First-principles data

Crystal; Case; Theory; Remark; Log10 of the uptake rate on Cu(111) over that on SiOCH (150 °C); Log10 of the uptake rate on Cu(111) over that on SiOCH (250 °C); Log10 of the uptake rate on Cu(111) over that on SiOCH (350 °C)
bare Cu(111) vs. methylated amorphous SiO2 standing in for SiOCH, σ(Si-CH3) = 2.8 nm⁻², σ(OH) = 1.4 nm⁻²; "initial uptake of RuO4 after the inhibitor butylphosphonic acid (100 Pa; a full layer wherever it stays), gas-phase precursor at a pressure of 10 Pa"; transition-state theory on optB88-vdW//r²SCAN+rVV10 (no better than guessing on published processes); "r2SCAN+rVV10 missed its lab check on sticking probabilities; first steps on ideal surfaces, not a film's selectivity; one patch of a glass that a learned potential made; the slab may have a lower form; this approach missed its lab check on selectivity; uptake on Cu(111) may be too low; uptake on SiOCH may be too low"; -1.2; -1.1; -0.7